First-principles data

formula & space group & system & functional & remark & result \\
\hline
HfIn3Sc2(110) surface & P4/mmm & t_film = 4.5 Å & HSE06 & - & density of states within about 0.2 eV of the Fermi energy 0.837 states/eV per atom \\
Ca2HgO3 & Immm & - & r2SCAN & - & compression modulus 119 GPa \\
Ag3Au12Mn & P4/mmm & neutral vacancy on the gold sublattice (VAu) (site 2 of 5), 32 atoms/cell & r2SCAN+rVV10 & doubtful & density of states within about 0.4 eV of the Fermi energy 0.316 states/eV per atom \\
InAl5Sb5As & Pm & - & LDA & - & volume per atom 28.2 Å^3/atom \\
GeHf4Ni(100) surface & I422 & t_film = 6.5 Å & HSE06 & - & computed bandgap energy 0.00 eV \\
Pd6TaTe & P4/mmm & iron replacing palladium (FePd) (next to 8 Pd and 4 Ta), substitution level 1/24 & SevenNet-l3i5 (machine-learned potential) & - & ΔE_sub 0.57 eV \\
Ag5Cu(010) surface & Amm2 & t_film = 7.0 Å & MEAM (force field) & - & surface energy 0.93 J m-2 \\
Ba3YSb2O9 & P-3m1 & - & PBEsol & - & density of states within about 0.4 eV of the Fermi energy 0.086 states/eV per atom \\
F4Ge2O & Cc & neutral hydrogen interstitial (H_i), 28 atoms/cell & DD-r2SCANH & doubtful: the result may have an error that comes from the set-up or the analysis & maximum local spin moment 0.184 μB \\
MoV(001) surface & Fd-3m & t_film = 10.6 Å & r2SCAN & - & surface energy 3.09 J m-2 \\
La3Pt4Zn4 & C2/m & neutral native lanthanum interstitial (La_i), 33-atom supercell, elemental reference states & PET-MAD-S 1.6 (machine-learned potential) & - & energy of formation 1.66 eV \\
S6SnTa2 & P-1 & - & r2SCAN+D3(BJ) & - & volume per atom 20.5 Å^3/atom \\
B2FeMn2(101) surface & P4/mbm & t_film = 6.4 Å & HISS & - & density of states within about 0.2 eV of the Fermi energy 0.117 states/eV per atom; spin polarization near EF 72.07 %; maximum local spin moment 3.838 μB \\
AlAsGa2N2 & Imm2 & - & r2SCAN & - & density of states within about 0.2 eV of the Fermi energy 0.073 states/eV per atom \\
MgY2GeO6 & R-3 & neutral Ge vacancy, 40-atom cell, from the pure elements & r2SCAN+rVV10 & - & energy of formation 11.37 eV \\
BCuS2 & I-42d & manganese replacing copper (MnCu), substitution level 1/8 & PBEsol & - & net μ_spin per cell 4 μB; maximum local spin moment 3.313 μB \\